| formula | symmetry | case | experiment | functional | remark | conduction band minimum below the vacuum level [eV] |
|---|---|---|---|---|---|---|
| rhombohedral GeBiSbSe4 | R3m, no. 160 | sheet, 1 layer | - | optB88-vdW | doubtful | 5.10 |
| chlorargyrite (AgCl) | - | (0 0 1) surface, 21.8 Å film | AgCl (Fm-3m): electron affinity = 3 eV | PBE0@PBE | - | 3.83 |
| WTeSe | - | sheet | - | r²SCAN | doubtful | 4.53 |
| Y2Te2Se | - | sheet | - | GGA-PBEsol | - | 4.96 |
| α-Sn | Fd-3m | (001) surface, 8.2 Å film, hydrogen-capped | - | PBEsol+D3 | - | 4.03 |
| (1 0 0) orthorhombic SrBiO2Br surface | Cmcm, no. 63 | 5.9 Å film | - | GGA-PBE | - | 3.83 |
| (11-20) rhombohedral Ag2ClBr surface | R-3m, no. 166 | 7.9 Å film | - | PBE+D3(BJ) | - | 4.50 |
| (1 1 0) B2 RbI surface | - | 12.3 Å film | RbI (Fm-3m): electron affinity = 1.2 eV | PBEsol+D3 | - | 1.43 |
| ZnTe | - | (10-10) film, about 7 Å thick | - | HSE06@PBE | - | 3.04 |
| (1 1 0) BCT-ZnO surface | - | 17.6 Å film | ZnO (hexagonal, P63mc): electron affinity = 4.57 eV | GGA-PBEsol | - | 5.09 |
| 1T-HfS2 | - | sheet, 3 layers | - | r²SCAN+rVV10 | - | 5.23 |
| orthorhombic MgCl2 | Pmma, no. 51 | sheet, 2 layers | - | TPSS | - | 2.81 |
| ScAlN2 | R3m | (11-20) surface, 11.5 Å film | - | BLYP | - | 2.04 |
| (11-20) rhombohedral CsCd4P3 surface | R-3m, no. 166 | 4.3 Å film | - | GGA-PBEsol | - | 2.24 |
| monoclinic InGaSe2 | Cm, no. 8 | sheet, 1 layer | - | HSE06@PBE | doubtful | 3.79 |
| SnGeSb4Te4Se4 | - | sheet | - | GGA-PBEsol | - | 4.74 |
| rhombohedral Bi2S3 | R-3m, no. 166 | sheet, 2 layers | - | PBE+D3(BJ) | - | 5.31 |
| monoclinic HfSSe | P2/m, no. 10 | sheet, 1 layer | - | PBE0@PBE | - | 4.50 |
| (0 1 0) monoclinic TiSiN2O surface | Cc, no. 9 | 8.7 Å film | - | PW91 | - | 3.26 |
| (11-20) trigonal Cd2SSe surface | P3m1, no. 156 | 4.2 Å film | - | GGA-PBE | - | 3.69 |
| (0 1 0) monoclinic BaSnS2 surface | P21/c, no. 14 | 18.7 Å film | - | HSE06@PBE | - | 1.78 |
| BiSbSeTe2 | R3m | sheet, 3 layers | - | PBE+D3(BJ) | doubtful | 4.62 |
| (0 1 0) monoclinic CdZnO2 surface | Cm, no. 8 | 3.4 Å film | - | GGA-PBE | - | 4.20 |
| Rh2O3 | R-3c | (0001) surface, 9.2 Å film | - | GGA-PBEsol | - | 4.58 |
| ScBiSb2Se2Te4 | - | sheet | - | GGA-PBE | - | 4.36 |
| (1 0 0) tetragonal SrZnPF surface | P4/nmm, no. 129 | 4.0 Å film | - | vdW-DF2 | - | 3.02 |
| rhombohedral AgP2BiSe6 | R-3, no. 148 | sheet, 2 layers | - | PBE0@PBE | - | 3.43 |
| (0 1 0) monoclinic InGaAl2P4 surface | Cm, no. 8 | 3.9 Å film | - | GGA-PBE | - | 3.74 |
| AlTaO4 | Pbcn | (010) surface, 11.3 Å film | - | GGA-PBE | - | 3.63 |
| (11-20) hexagonal CdS surface | P63/mmc, no. 194 | 11.5 Å film | CdS (P63mc): electron affinity = 4.5 eV | vdW-DF-cx | - | 4.93 |
| orthorhombic GeAsSe | Pnna, no. 52 | sheet, 2 layers | - | LDA | - | 3.86 |
| orthorhombic WMoTe4 | Pmma, no. 51 | sheet, 1 layer | - | rSCAN | - | 3.77 |